Simulation summary

## Ta6Mo, (10-11) film, about 8 Å thick ({653} on the underlying cubic axes)
vdW-DF2 results
DOS near E$_F$ (about ±0.2 eV): 1.113 states/eV per atom

## LaAuIn, (001) film, about 12 Å thick (on the ordered crystal's own axes)
r2SCAN meta-GGA results
DOS near E$_F$ (about ±0.2 eV): 0.654 states/eV per atom

## TiNb, (110)-oriented film, slab thickness of about 10 Å
DFT-LDA results
DOS near E$_F$ (about ±0.2 eV): 1.614 states/eV per atom

## CrAl$_8$ in No. 139, (001) surface, 7.8 Å thick film
r2SCAN meta-GGA results
DOS near E$_F$ (about ±0.2 eV): 0.438 states/eV per atom
largest local magnetic moment (spin contribution): 3.783 μB

## Au6CuAl2 in Fmmm, (010) surface, 11.2 Å film
r2SCAN meta-GGA results
DOS near E$_F$ (about ±0.2 eV): 0.279 states/eV per atom

## CeCu2Si2 in I4/mmm
DFT (PBEsol) results
DOS near E$_F$ (about ±0.2 eV): 1.310 states/eV per atom

## C14 Laves phase ScTc$_2$ in No. 194, (10$\bar{1}$0) surface, 13.5 Å thick film
HSE06 hybrid DFT results
DOS near E$_F$ (about ±0.2 eV): 0.620 states/eV per atom

## Pd$_2$AuBi$_4$ in No. 166, (10$\bar{1}$1) surface, 7.8 Å thick film
r2SCAN meta-GGA results
DOS near E$_F$ (about ±0.2 eV): 0.313 states/eV per atom

## Pd2NiTe6 in P-31m, (10-10) surface, 11.9 Å film
HSE06 hybrid DFT results
remark: doubtful
DOS near E$_F$ (about ±0.2 eV): 0.393 states/eV per atom

## IrO$_3$ in No. 167, (11$\bar{2}$0) surface, 4.8 Å thick film
r2SCAN meta-GGA results
DOS near E$_F$ (about ±0.2 eV): 0.445 states/eV per atom

## BaMnFeP$_2$ in No. 119, (100) surface, 3.8 Å thick film
DFT (PBEsol) results
DOS near E$_F$ (about ±0.2 eV): 0.753 states/eV per atom
degree of spin polarisation around E$_F$: -51.02 %
largest local magnetic moment (spin contribution): 2.984 μB

## La$_3$RhPt$_2$Sn$_3$ in No. 189, (10$\bar{1}$0) surface, 13.1 Å thick film
HSE06 hybrid DFT results
DOS near E$_F$ (about ±0.2 eV): 0.317 states/eV per atom

## Mn$_2$IrAl in No. 216
PBEsol+SOC results
DOS near E$_F$ (about ±0.2 eV): 1.208 states/eV per atom
largest local magnetic moment (spin contribution): 3.360 μB
maximum absolute local orbital moment: 0.065 μB

## Ir4Zn5, (110) film, about 11 Å thick ({100} on the underlying cubic axes), with Ga for the outermost Zn
HSE06 hybrid DFT results
DOS near E$_F$ (about ±0.2 eV): 0.436 states/eV per atom

## V$_2$In in No. 139, (110) surface, 6.7 Å thick film
optB88-vdW results
DOS near E$_F$ (about ±0.2 eV): 1.293 states/eV per atom

## LaRhSn$_2$ in No. 63, (001) surface, 9.2 Å thick film
rev-vdW-DF2 results
DOS near E$_F$ (about ±0.2 eV): 0.705 states/eV per atom

## LaPdSi in P63/mmc
DFT-LDA results
DOS near E$_F$ (about ±0.2 eV): 0.888 states/eV per atom

## Nb3W4Mo4, (100) film, about 14 Å thick (on the ordered crystal's own axes), with Ta for the outermost W
r2SCAN meta-GGA results
DOS near E$_F$ (about ±0.2 eV): 0.748 states/eV per atom

## SrAl, (10$\bar{1}$0)-oriented film, slab thickness of about 12 Å
DFT (PBEsol) results
DOS near E$_F$ (about ±0.2 eV): 0.927 states/eV per atom

## Sc3AsTe in P21/m, (010) surface, 7.9 Å film
TM results
DOS near E$_F$ (about ±0.2 eV): 0.999 states/eV per atom

## Hf$_3$SnSe$_6$Te$_2$ in No. 8, 2D form, 2-layer slab
HSE06+D3(BJ) results
DOS near E$_F$ (about ±0.2 eV): 0.082 states/eV per atom

## NiSe$_2$ in No. 141, (001) surface, 9.7 Å thick film
HSE06 hybrid DFT results
DOS near E$_F$ (about ±0.2 eV): 0.449 states/eV per atom

## RhPt2Sn4 in R-3m, (10-11) surface, 3.6 Å film
r²SCAN+SOC results
remark: doubtful: the k-mesh, or the interpolation on it, may be too coarse
DOS near E$_F$ (about ±0.2 eV): 0.564 states/eV per atom

## fcc RuH, (001) surface, 11.9 Å thick film
DFT (PBEsol) results
DOS near E$_F$ (about ±0.2 eV): 0.614 states/eV per atom

## Ti$_3$Cu$_2$Al$_4$ in No. 12, (010) surface, 8.5 Å thick film
DFT-LDA results
DOS near E$_F$ (about ±0.2 eV): 0.840 states/eV per atom

## ScV$_4$Ru$_5$ in No. 123
r2SCAN meta-GGA results
DOS near E$_F$ (about ±0.2 eV): 1.108 states/eV per atom

## TiRhAs in P-62m, (10-10) surface, 5.6 Å film
r²SCAN+SOC results
DOS near E$_F$ (about ±0.2 eV): 1.054 states/eV per atom

## Ru4Co, (0001) film, about 11 Å thick ({111} on the underlying cubic axes), with Fe for the outermost Ru
MS-B86bl results
DOS near E$_F$ (about ±0.2 eV): 1.419 states/eV per atom
degree of spin polarisation around E$_F$: -22.63 %
largest local magnetic moment (spin contribution): 2.897 μB

## Fr$_2$BiF$_6$ in No. 164, (10$\bar{1}$0) surface, 11.4 Å thick film
r²SCAN+SOC results
remark: doubtful: the average over energy may be far from the value at the Fermi level itself, and can even change the other way
DOS near E$_F$ (about ±0.2 eV): 0.576 states/eV per atom

## IrRhZnAl in No. 216
OFR2 results
DOS near E$_F$ (about ±0.2 eV): 0.256 states/eV per atom
average band velocity magnitude at E$_F$: 8.918 10⁵ m/s

## VCo$_4$Ga$_3$, (100)-oriented film, ~8 Å thick ({110} of the parent cubic lattice), outermost Co replaced by Ir
DFT-LDA results
DOS near E$_F$ (about ±0.2 eV): 0.534 states/eV per atom

## Nb$_4$AlB in No. 124, (101) surface, 7.7 Å thick film
vdW-DF2 results
DOS near E$_F$ (about ±0.2 eV): 0.833 states/eV per atom